Calculated properties

| crystal | symmetry | system | theory | average nearest-neighbor distance ⟨d_NN⟩ [Å] | film thickness (nucleus to nucleus) [Å] | shortest interatomic distance [Å] |
|---|---|---|---|---|---|---|
| Ti3MoN2 (titanium molybdenum nitride) | C2/m | (100) surface, film 12.7 angstroms in thickness | r2SCAN | 2.055 | 10.96 | 1.990 |